an SnS-type monolayer of PbSnTe2 (Sn and Te above, Pb and Te below) (uniform polarization reversal at fixed lattice) was studied in r²SCAN+rVV10 (remark: not checked against measurements), where its switching barrier equals 3.17 meV per 4-atom cell.
the product adduct Hf(N(CH3)2)I3···Al(N(CH3)2)2I of the gas-phase ligand exchange between HfI4 and Al(N(CH3)2)3 (in the singlet electronic state) was studied in PBE0-D3(BJ)//ωB97X-D3(BJ) (remark: not checked against measurements), where its enthalpy at 298 K relative to the separated reactants equals -188.0 kJ/mol.
Within hybrid DFT (HSE06), S on C's site next to a vacancy of Si in 4H-SiC (P63mc) (on the hexagonal site of C and the quasi-cubic site of Si, net spin 2 μB at charge 0 and 1 μB at charge -1) (remark: the spin is unsure; such energies were too low in their lab check) is found to have a vertical emission energy if radiative (electron capture at charge 0) of 0.98 eV, a vertical photoionization energy (electron release from charge -1) of 1.65 eV, a vertical emission energy if radiative (hole capture at charge -1) of 1.49 eV and a vertical photoionization energy (hole release from charge 0) of 2.16 eV.
Within r²SCAN+rVV10//rev-vdW-DF2, RhCl3 on Cl-precovered Rh(111) (6.0 Cl/nm²) (supercell area of 1.01 nm²) (remark: the same calculation in rev-vdW-DF2 missed its lab check on clean surfaces; an adsorbed state may be short-lived; it may split as it lands; the slab's lower magnetic state isn't used) is found to have a change in adsorption energy from the clean surface (positive if weaker) of 2.23 eV.
Fe diffusing by the vacancy mechanism in Ta2N (P-31m) (Ta-site substitutional–vacancy pair, vacancy also on the Ta site) was studied in optB86b-vdW on r²SCAN geometries (remark: not checked against measurements; activation energies built on it missed their lab check), where its migration barrier (within the (001) plane) equals 3.03 eV, its upper bound on the migration barrier (in all three dimensions) equals 3.33 eV and its top of the highest hop in which the guest moves (above the lowest guest-vacancy pair) equals 1.89 eV.
Within binary-encounter-Bethe (BEB) theory on G0W0 levels//ωB97X-D3(BJ), gaseous WO2(NEtMe)2 (name: bis(ethylmethylamido)dioxotungsten) (remark: not checked against measurements) is found to have a total electron-impact ionization cross section at 70 eV of 30.1 Å², a total electron-impact ionization cross section at 100 eV of 29.7 Å², a total electron-impact ionization cross section at 200 eV of 24.0 Å², a total electron-impact ionization cross section at 500 eV of 14.3 Å² and a total electron-impact ionization cross section at 1000 eV of 8.70 Å².
C on S's site in 2H-MoS2 (P63/mmc) (net spin 0 μB at charge 0 and 1 μB at charge -1) was studied in HISS (remark: such values missed their lab check), where its emission width at 0 K (hole capture at charge -1) equals 0.14 eV.
Within rev-vdW-DF2 on r²SCAN+rVV10 geometries, one triplet O2 molecule in amorphous Ga2O3 (remark: not checked against measurements; a learned potential made the glass; the search can miss sites where the gas takes an electron or reacts) is found to have a solution energy at the lowest site (from the free gas, negative if bound, median over 5 cells) of 0.79 eV.
An O atom (bonded to 1 In, 1 Ga and 2 Zn; 2.87 Å from the defect) at interstitial H (charge -1; as a hydroxyl; nearest metals In at 2.5 Å, Zn at 2.6 Å, In at 2.7 Å, In at 2.7 Å and Zn at 2.8 Å) in amorphous In-Ga-Zn oxide (In:Ga:Zn = 1:2:1) was studied in HSE06 on r²SCAN geometries (remark: such values missed their lab check; a learned potential made the glass; it may ionize in a larger cell; metals trap two of the electrons, and in HSE06 such forms are almost never as stable as charge +1; includes a lasting rearrangement of the glass), where its quadrupole coupling C_Q of ¹⁷O equals 3.83 MHz.
Within DFT (r2SCAN), cleavage along the (01-11) plane of Al2O3 (R-3c) (corundum-type structure, a corrugated cut whose sides interlock by 0.44 Å, with O outermost on both sides) (remark: this cut was chosen for its relaxed work, and a flat one may break fewer bonds) is found to have a rigid separation energy (at a rigid opening of 1.4 Å) of 5.083 J/m², a rigid separation energy (at a rigid opening of 1.9 Å) of 5.865 J/m², a rigid separation energy (at a rigid opening of 2.6 Å) of 6.358 J/m², a rigid separation energy (at a rigid opening of 3.6 Å) of 6.585 J/m² and a rigid separation energy (rigidly separated, far apart) of 6.662 J/m².
The etch step *Ga + *NH2 + HF(g) + H2O(g) → *Ga-F + H2O(g) + NH3(g) (HF turning NH2 into NH3, with H2O as the proton's relay) on GaN(0001) with a mixed termination of 75% Ga–NH2 and 25% Ga–NH3 (1.05 nm² supercell) was studied in RPBE//r²SCAN+rVV10 (remark: not checked against measurements; the polar slab has an unscreened field), where its activation barrier (from an intermediate) equals 1.77 eV, its transition-state energy (relative to the separated reactants) equals 1.15 eV and its reverse barrier (from an intermediate) equals 0.73 eV.
The band of the bend of CH bonded to two C and two Mo (mixed with the C-C stretch of CH bonded to two C and two Mo; C-C stretch of CH bonded to two C and Mo; the 2nd highest in wavenumber of 7 such; one mode per cell) at the reacting site before the step C5H5* → C5H4* + H* (earlier: Cp is adsorbed alone) on Mo(110) (clean) (1.1 nm² surface cell) was studied in r²SCAN+rVV10 (remark: such values missed their lab check in r2SCAN+rVV10), where its harmonic wavenumber equals 1289 cm-1.